When amorphous 90.5Ta2O5–9.5ZrO2 (mol%) is calculated with r2SCAN+rVV10 (remark: a learned potential made the glass), the density is 7.464 g/cm³, the Young's modulus E is 100.227 GPa, the avg. CN of cations is 5.692, the mean bond length ⟨d⟩ is 1.964 Å and the E_form is -3.052 eV atom⁻¹.
We ran r2SCAN+rVV10 on amorphous Al60Si40 oxynitride with 31% N (remark: a learned potential made the glass) and found that its average BEC of Al is 2.79 e, its average BEC of N is -2.21 e, its average BEC of O is -1.90 e and its average BEC of Si is 3.16 e.
We ran r2SCAN+rVV10 on amorphous Ge36Sb31Te33 (remark: a learned potential made the glass; its conductivities tend to be high) and found that its Cahill-Pohl minimum thermal conductivity at 300 K is 0.32 W m-1 K-1, its high-T Cahill-Watson-Pohl minimum thermal conductivity is 0.33 W m-1 K-1, its longitudinal sound velocity vl is 2.73 km s⁻¹ and its shear wave speed is 1.53 km s⁻¹.
We ran r2SCAN+rVV10 on amorphous 40.4ZrO2–29.5HfO2–20.8TiO2–9.3La2O3 (mol%) (remark: a learned potential made the glass; this method failed its lab check; its conductivities tend to be low) and found that its κAF at 600 K is 1.02 W m-1 K-1.
When amorphous 89Ta2O5–11Sc2O3 (mol%) is calculated with r2SCAN+rVV10 (remark: a learned potential made the glass), the harmonic heat capacity at 500 K is 0.364 J g⁻¹ K⁻¹ and the harmonic heat capacity at 600 K is 0.377 J g⁻¹ K⁻¹.
We ran r2SCAN with HSE06's shift on amorphous Sn68Ga32 oxide (remark: a learned potential made the glass) and found that its calculated optical gap E_opt from Tauc extrapolation is 2.461 eV and its refractive index n at λ = 633 nm is 2.020.
We ran DFT (r2SCAN) on amorphous Al64Si36 oxide (remark: a learned potential made the glass) and found that its low-frequency dielectric constant is 6.740.
When amorphous Ta78Zr22 oxide is calculated with r2SCAN with HSE06's shift (remark: a learned potential made the glass), the calculated optical gap E_opt from Tauc extrapolation is 4.648 eV and the refractive index n at λ = 633 nm is 2.130.